First-principles data

crystal	symmetry	case	functional	result
inverse spinel MgIn2O4	No. 91	temperature: 300	r²SCAN	largest principal value of the r2SCAN BTE lattice thermal conductivity tensor at 300 K 15.31 W/(m K); isotopically pure average lattice thermal conductivity at 300 K (r2SCAN, BTE) 14.56 W/(m K); relative weight of four-phonon processes in the scattering of heat-conducting phonons at 300 K (r2SCAN Boltzmann transport) 2.9 %; r2SCAN BTE mean free path Λ_50 at 50% thermal conductivity accumulation at 300 K 222.0 nm; phononic thermal conductivity κ_ph parallel to the crystallographic a axis at 300 K from the BTE at the r2SCAN level 14.13 W/(m K); BTE-calculated b-direction phonon thermal conductivity κ_ph at 300 K in r2SCAN 14.13 W/(m K)
alpha-Zn3(PO4)2	C2/c	-	r²SCAN	largest principal value of the r2SCAN BTE lattice thermal conductivity tensor at 300 K 2.56 W/(m K)
Rb2Zn5As4	No. 63	-	r²SCAN	largest principal value of the r2SCAN BTE lattice thermal conductivity tensor at 300 K 1.64 W/(m K); relative increase in r²SCAN κ_lat at T = 300 K on removing phonon-isotope scattering 0.3 %
wurtz-kesterite Li2ZnSnS4	-	-	r²SCAN	largest principal value of the r2SCAN BTE lattice thermal conductivity tensor at 300 K 8.82 W/(m K)
AgPt2Se3	P-3m1	-	r²SCAN	largest principal value of the r2SCAN BTE lattice thermal conductivity tensor at 300 K 2.77 W/(m K)
Ag2ZnSnS4	No. 121	-	r²SCAN	largest principal value of the r2SCAN BTE lattice thermal conductivity tensor at 300 K 1.58 W/(m K)
Li5AlO4	No. 59	-	r²SCAN	largest principal value of the r2SCAN BTE lattice thermal conductivity tensor at 300 K 10.37 W/(m K)
Zn3GaAlO6	R3m	-	r²SCAN	largest principal value of the r2SCAN BTE lattice thermal conductivity tensor at 300 K 15.91 W/(m K)